First-principles data

At the hybrid DFT (HSE06) level, a near-interface Ge dangling-bond defect backed by one Ge and two Si at SiO2 on relaxed Si0.5Ge0.5(001) (0.5 Å into the Si0.5Ge0.5 from interface 2, total charge +1, reaction: Ge-H + H in a bond of the channel → bare Ge + H2) (remark: one path at one site in one model; this method missed its lab check) shows an energy of the transition state relative to the neutral dangling bond alone, H2 in the gas and a hole at the valence edge of Si0.5Ge0.5 of 1.12 eV and an energy of the final state relative to the neutral dangling bond alone, H2 in the gas and a hole at the valence edge of Si0.5Ge0.5 of 0.30 eV.